Calculated properties

When NiPd6Ag2 (space group Fmmm, No. 69) is calculated with r²SCAN, the spontaneous magnetization is 0.17 T and the degree of spin polarisation at the Fermi energy is -29 %.

We ran r2SCAN+U on Li4CoMn3O8 (space group C2/m) and found that its spontaneous magnetization is 0.65 T.